DFT results

(1 0 0)-oriented tetragonal Pu2Ni2Sn surface (P4/mbm), 10.6 Å film; LDA (remark: not the ground state); work function: 3.23 eV
H4MnAs3NS6 (R3), O substituting for N, 1 in 4; PBE0; net spin moment of the cell: 19 μB; largest spin moment on one atom: 4.486 μB
AgZnPO4 (I-4); GGA-PBEsol; shear modulus (Hill average): 18.06 GPa; Young's modulus (Hill average): 50.44 GPa; elastic constant C11: 107.0 GPa; elastic constant C12: 65.22 GPa; elastic constant C13: 73.97 GPa
(1 1 0)-oriented orthorhombic SrNiAl2 surface (Cmcm), 7.7 Å film; GGA-PBEsol; density of states within about 0.2 eV of the Fermi level: 0.530 states/eV per atom
rhombohedral Ca4Au3Bi (R-3m); PET-OMat-S (machine-learned potential); formation energy: -0.80 eV per atom
monoclinic Cu2AgNi3O6 (C2/m); EV93; net magnetic moment: 0.25 μB per atom
orthorhombic silver orthothiophosphate (Pmn21), bismuth atom occupying a silver lattice site (site 1 of 2), 1 in 12; WC (remark: doubtful: it includes the strain energy of another functional's geometry); substitution energy: 0.51 eV
orthorhombic MgCu2SiS2Se2 (Fmm2); HSE06; lattice constant a: 7.803 Å; lattice constant b: 7.865 Å; lattice constant c: 10.64 Å; density: 4.083 g/cm³; mean distance to the nearest neighbour: 2.264 Å; mean distance from Se to its 4 nearest neighbours: 2.433 Å
Ta5Fe (P4/mmm), (101) surface, 12.1 Å film; r2SCAN+rVV10; work function: 3.81 eV
tetragonal TiMo7 (P4/mmm), neutral molybdenum on the titanium site, 32-atom cell; HSE06; density of states within about 0.4 eV of the Fermi level: 0.409 states/eV per atom
orthorhombic YAu3 (Pmmn), gallium atom occupying a gold lattice site (site 1 of 2), 1 in 24; vdW-DF2 (remark: doubtful: it includes the strain energy of another functional's geometry); substitution energy: 0.54 eV
trigonal ordered Zr0.25Ti0.75Zn2 (P3m1), neutral missing titanium atom (next to 4 Ti and 12 Zn), 36-atom cell; r²SCAN; density of states within about 0.4 eV of the Fermi level: 0.473 states/eV per atom; spin polarisation near the Fermi level: -2.86 %; net spin moment of the cell: 13.97 μB; largest spin moment on one atom: 1.474 μB
rhombohedral Sr3Zn3SiGe2 (R32); HSE06; longitudinal speed of sound in a polycrystal: 4.581 km/s; transverse speed of sound in a polycrystal: 2.807 km/s; elastic Debye temperature: 316.1 K
(11-20)-oriented trigonal HfNb2VN4 surface (P3m1), 5.9 Å film; r²SCAN; mean distance to the nearest neighbour: 2.056 Å; distance between the film's outermost nuclei: 4.600 Å; shortest distance between two atoms: 1.925 Å
(1 1 0)-oriented monoclinic Ba4SbBr5 surface (C2/m), 19.0 Å film; HSE06; calculated band gap: 2.18 eV
NbW3Mo2 (Imma), (110) surface, 6.1 Å film; HISS; calculated band gap: 0.00 eV
(10-10)-oriented rhombohedral ordered W0.625Mo0.375 surface (R32), 10.2 Å film; r2SCAN+SOC; work function: 4.39 eV
(11-20)-oriented trigonal Ti10Sn7 surface (P-31m), 8.1 Å film; r²SCAN; density of states within about 0.2 eV of the Fermi level: 1.119 states/eV per atom
Sc4B7C (Cmmm), close pair; HSE06; density of states within about 0.4 eV of the Fermi level: 0.210 states/eV per atom
tetragonal Au2Zn2In (I4/mmm); BEEF-vdW (remark: doubtful: it includes the strain energy of another functional's geometry); formation energy: -0.11 eV per atom
(1 1 0)-oriented tetragonal ordered Ga0.5Al0.5Sb surface (I-42d), 8.7 Å film; PET-OMAD-S+D3(BJ) (machine-learned potential); surface energy: 0.81 J/m²
tetragonal Ni12Sn3Bi (P4/mmm), zinc atom occupying a nickel lattice site (site 3 of 5), 8.33% Zn; LDA; density of states within about 0.4 eV of the Fermi level: 0.675 states/eV per atom
Mo6Ag (Fmmm); PET-OMat-S (machine-learned potential); formation energy: 0.14 eV per atom
hexagonal Ru2Co3Cu5 (P-6m2); vdW-DF-cx; density of states within about 0.4 eV of the Fermi level: 0.846 states/eV per atom; spin polarisation near the Fermi level: -11.27 %; largest spin moment on one atom: 1.181 μB